Simulation summary

| compound | space group | system | functional | remark | highest zone-center phonon frequency [cm⁻¹] | observed |
|---|---|---|---|---|---|---|
| Ba3Au2P4 | C2/m, monoclinic | - | r2SCAN | without LO-TO splitting | 325 | - |
| SrGa2 | P6/mmm | +4.5% uniaxial strain along [1-100] | PBEsol | without LO-TO splitting | 216 | - |
| Ti2Ni4CdGa | P4/mmm | on the lattice of Ti2Ni4InGa | PBEsol | without LO-TO splitting | 262 | - |
| Mn2FePb3 | Cmmm | - | PBEsol | without LO-TO splitting | 246 | - |
| SrNiSn2Ge | I4mm, tetragonal | - | PBEsol | without LO-TO splitting | 253 | - |
| C24H12B2N4S4 | P-1 | at 0.5 GPa | rVV10 | without LO-TO splitting | 3135 | - |
| Co3Cu2Al | C2/m, monoclinic | - | EAM (force field) | doubtful: it relaxed to a cell whose proportions differ from the given one's by over 8%; without LO-TO splitting | 322 | - |
| C28H16N2 | C2/c, monoclinic | under 4.5 GPa | PET-MAD-S 1.6+D3(BJ) (machine-learned potential) | without LO-TO splitting | 3251 | - |
| TiGe3 | Cmcm | - | MACE-MPA-0 (machine-learned potential) | without LO-TO splitting | 258 | - |
| HfTi2CrC4 | C2/m, monoclinic | - | MACE-MPA-0 (machine-learned potential) | without LO-TO splitting | 701 | - |
| NbRu8 | I4/mmm, tetragonal | - | PET-MAD-S 1.6 (machine-learned potential) | without LO-TO splitting | 215 | - |
| Be2SnGeSb4 | I-4, tetragonal | - | MACE-MPA-0 (machine-learned potential) | without LO-TO splitting | 466 | - |
| Se | P3_121, trigonal | - | PBEsol | without LO-TO splitting | 201 | highest zone-centre phonon 237 cm⁻¹ (trigonal, A1 mode, Raman scattering) |
| Pd2TeSe6 | P-31m, trigonal | - | HSE06 | without LO-TO splitting | 225 | - |
| Ti3MoNi4 | R-3m, rhombohedral | - | MACE-MPA-0 (machine-learned potential) | without LO-TO splitting | 280 | - |
| Nb4W3Mo2 | P-3m1, trigonal | - | PBEsol | without LO-TO splitting | 250 | - |
| Ni5PdGe3 | Amm2, orthorhombic | - | MACE-MPA-0 (machine-learned potential) | doubtful: it relaxed to a cell whose proportions differ from the given one's by over 8%; without LO-TO splitting | 285 | - |
| Ti2FeRuCo2Al2 | P-4m2, tetragonal | - | SevenNet-l3i5 (machine-learned potential) | without LO-TO splitting | 344 | - |
| Pt7In3 | C2/m, monoclinic | - | SevenNet-0 (machine-learned potential) | without LO-TO splitting | 153 | - |
| Sr2Rh2Pd | Immm, orthorhombic | - | PET-OMat-S (machine-learned potential) | without LO-TO splitting | 237 | - |
| Au2Sn3Pb | Pn-3m | - | LDA | without LO-TO splitting | 146 | - |
| Ta2MnPd9 | P4/mmm, tetragonal | - | PBEsol | without LO-TO splitting | 221 | - |
| In3GaAl2Sb6 | Pmm2, orthorhombic | - | PET-MAD-S 1.6 (machine-learned potential) | without LO-TO splitting | 304 | - |
| Ag2InGaTe4 | I-42m, tetragonal | - | r2SCAN | without LO-TO splitting | 210 | - |